Simulation summary

Q: What does r2SCAN give for La2Ni2Ag (Cmmm)?
A: The bulk elastic modulus is 64 GPa.

Q: What does r2SCAN give for Fe<sub>2</sub>MoNi (P4/mmm)?
A: The bulk elastic modulus is 200 GPa.

Task: estimate the r2SCAN+U result for Ca<sub>2</sub>ClFeO<sub>3</sub> (P4/nmm).
Answer: bulk elastic modulus 70 GPa

Q: What does r2SCAN give for Sc4Zr5 (I4/mmm)?
A: The bulk elastic modulus is 70 GPa.

Q: What does r2SCAN give for BaGe<sub>2</sub>Ni<sub>2</sub> (Pnma)?
A: The bulk elastic modulus is 65 GPa.

Q: What does r2SCAN give for Cu<sub>9</sub>Sc<sub>2</sub>Zr (R-3m)?
A: The bulk elastic modulus is 134 GPa.

Task: estimate the r2SCAN result for MgZrCuAu (F-43m).
Answer: bulk elastic modulus 119 GPa

Task: estimate the r2SCAN result for BaMg5 (P6/mmm).
Answer: bulk elastic modulus 29 GPa

Q: What does r2SCAN give for Ge<sub>4</sub>La<sub>2</sub>PdRh (Amm2)?
A: The bulk elastic modulus is 101 GPa.

Task: estimate the r2SCAN result for MgPt<sub>2</sub>Si<sub>2</sub>Y (P-3m1).
Answer: bulk elastic modulus 134 GPa

Task: estimate the r2SCAN result for Cu<sub>2</sub>SSeSr (Cmcm).
Answer: bulk elastic modulus 70 GPa

Q: What does r2SCAN give for CaZn11 (I41/amd)?
A: The bulk elastic modulus is 85 GPa.

Q: What does r2SCAN give for GeLa<sub>2</sub>Si (Amm2)?
A: The bulk elastic modulus is 66 GPa.

Task: estimate the r2SCAN result for AuCa<sub>4</sub>Rh (C2/c).
Answer: bulk elastic modulus 35 GPa

Q: What does r2SCAN give for Sr6PdAu (R-3)?
A: The bulk elastic modulus is 18 GPa.

Task: estimate the r2SCAN result for Mg<sub>2</sub>PtZn (Cmcm).
Answer: bulk elastic modulus 84 GPa